formula	theory	remark	adatom binding energy relative to the free atom (negative = bound) [eV]
lone cobalt adatom on a pseudomorphic Ir monolayer film on Ru(0001)	r²SCAN+rVV10	this method missed its lab check on metal adatoms; the added element's arrangement is assumed	-3.995